Calculated properties

Crystal  Case  Functional  Remark  avg. phonon-defect relaxation rate 1/τ_def (f = 0.5 THz) [ns⁻¹]  avg. phonon-defect relaxation rate 1/τ_def (f = 1 THz) [ns⁻¹]  avg. phonon-defect relaxation rate 1/τ_def (f = 1.5 THz) [ns⁻¹]  avg. phonon-defect relaxation rate 1/τ_def (f = 2 THz) [ns⁻¹]
sphalerite ZnTe  Mg_Zn, neutral, 1e20 defects/cm³  r2SCAN + T-matrix and Boltzmann transport  this method missed its lab check; the change in the bonds probably reaches beyond the atoms calculated  0.028  0.82  8.9  7.7